DFT results

the aqueous cleavage of the Ge-Ge bond of GeH2(GeH3)-GeH3 (a cluster model of germanium) by acid hydrolysis with H3O⁺, 3 further explicit waters, etchant at 1 mol/L, direct path with no adduct | B3LYP-D4/C-PCM (remark: this method missed its lab check; ωB97M-V's barriers for Ge and SiGe are far above those from measured etch rates) | Gibbs free energy increase at 25 °C between the two points that define the ωB97M-V barrier 196.9 kJ mol⁻¹
amorphous In-Ga-Zn oxide (In:Ga:Zn = 10:1:1), In atom (bonded to 6 O at 2.12 to 2.32 Å), defect-free, quenched sample 4 | LAK on r2SCAN geometries (remark: such values missed their lab check, which had only other elements; a learned potential made the glass) | ¹¹⁵In quadrupolar coupling constant C_Q -93 MHz
underdense amorphous InGaZnO4 of density 5.24 g/cm³, O atom (bonded to 2 Ga and 1 Zn; 3.53 Å from the defect) at interstitial H (charge +1; as a hydroxyl; nearest metals Zn at 2.7 Å, Zn at 2.7 Å, Zn at 2.7 Å, Zn at 3.5 Å and In at 3.8 Å) | DFT (r2SCAN) (remark: not checked against measurements; a learned potential made the glass; without the cell's charged background, about 0.2 eV higher per unit of positive charge; with the core hole its sign may differ) | initial-state O 1s core-level shift (CLS) from the mean O binding energy in the defect-free film 0.56 eV | initial-state ΔBE(O 1s) vs. the same atom without the defect 0.22 eV
dissociation of Cu(CO)3⁺ into Cu(CO)2⁺ and CO in the gas phase | ωB97M-V//ωB97X-D3(BJ) (remark: not checked against measurements) | reaction energy for dissociation at 0 K 0.80 eV
isolated neutral Al–Ta diatomic system, lowest-lying state found, measured from the free-atom dissociation limit | scalar-relativistic CCSD(T) (remark: not checked against measurements) | interaction potential at an internuclear distance of 0.25 Å 8969.5 eV | interaction potential at an internuclear distance of 0.3 Å 5683.0 eV | interaction potential at an internuclear distance of 0.35 Å 3787.1 eV | interaction potential at an internuclear distance of 0.4 Å 2631.6 eV | interaction potential at an internuclear distance of 0.6 Å 741.6 eV | interaction potential at an internuclear distance of 0.7 Å 433.6 eV
wurtzite AlN with Mg on 16.7% of the cation sites and Ti on 16.7% of the cation sites, (0001) film at +3% biaxial strain, one quasi-random Al32Mg8Ti8N48 cell | DFT (LDA) (remark: not checked against measurements) | basal-plane static dielectric constant at fixed strain 10.27 | ε33^S (static) 15.20
the gas-phase dissociative electron attachment e⁻ + PH2(NEtMe) → PH(NEtMe) + H⁻ | ωB97M-V//ωB97X-D3(BJ) (remark: not checked against measurements) | thermodynamic threshold energy at 0 K 2.37 eV
O-deficient orthorhombic Pca2_1 HfO2 with uncompensated vacancies on 4.69% of the O sites, no external stress, supercell composition Hf32O61 | r2SCAN+rVV10 (remark: not checked against measurements) | Hill average of the bulk modulus, KH 214 GPa | arithmetic mean of the Voigt and Reuss shear moduli 117 GPa
bare Mo(110), reaction Cu(acac)2 → Cu(acac)* + acac* (dissociative adsorption), 1.12 nm² cell | r2SCAN+rVV10 (remark: crowded by its periodic images; the saddle covers only a later part of the step; the saddle may be that of another motion) | ZPVE correction to the barrier height, referenced to the path's starting point -0.01 eV | ΔZPE of the transition state relative to the separated reactants -0.11 eV
the gas-phase reaction TaCl4Br → TaCl3Br + Cl | CCSD(T)//PBE0-D3(BJ) | bond strength as the dissociation enthalpy at T = 298 K 344.7 kJ mol⁻¹
hexagonal SnNbS2 (tin niobium sulfide) (P63/mmc), DFT-r2SCAN optimised crystal structure | DFT (r2SCAN) | ballistic conductance per unit area across the (0001) plane 0.101 ×10¹⁵ S/m² | ballistic conductance per unit area across the (10-10) plane 0.382 ×10¹⁵ S/m² | ballistic conductance per unit area across the (11-20) plane 0.364 ×10¹⁵ S/m² | ballistic conductance per unit area across the (10-11) plane 0.381 ×10¹⁵ S/m²
the gas-phase ion-pair formation e⁻ + CFClI → CClI⁺ + F⁻ + e⁻ | PBE0-D3(BJ)//ωB97X-D3(BJ) (remark: not checked against measurements) | thermodynamic threshold energy at 0 K 9.60 eV